ordered Hg0.2Cd0.8Po in No. 160 by r²SCAN+rVV10 → interband imaginary permittivity ε″ at 3 eV 7.5, interband imaginary permittivity ε″ at 5 eV 6.8
BaAu2GaSn in No. 119 by DFT (r2SCAN) → CIELAB lightness L* 83, CIELAB a* (+ red, − green) -2, b* 5, chroma (C*ab) 5
MgCd2Se2S in No. 36 by r²SCAN+rVV10 → electron DOS mass mde 0.18 m0, effective conduction band density of states (300 K) 1.8e+18 cm^-3, energy difference between the first and second conduction bands 1.22 eV, effective mass of a hole (m*h) 1.4 m0, hole DOS mass mdh 1.7 m0, effective DOS Nv (T = 300 K) 5.4e+19 cm^-3
RbZn2NpBr8 in No. 148 by r²SCAN+rVV10 → formation energy from the elements -1.45 eV per atom